Simulation summary

Crystal; Space group; System; Theory; Result
ZrV2B2; I4/mmm; (100) surface, 8.5 Å film; HSE; density of states within about 0.2 eV of the Fermi level 0.611 states/eV per atom
hexagonal Mg3Ir2CuIn3; P-62m; -; PET-MAD-S 1.6 (machine-learned potential); "shear modulus (Hill average) 41.15 GPa; Young's modulus (Hill average) 107.9 GPa; elastic constant C11 165.7 GPa; elastic constant C12 81.57 GPa; elastic constant C13 67.94 GPa; elastic constant C33 113.8 GPa"
CsRbPdH4; P-4n2; -; HSE; electron effective mass 1.04 m_e
trigonal Ga4PAs2Sb; P3m1; -; HSE; calculated gap between filled and empty levels 0.056 eV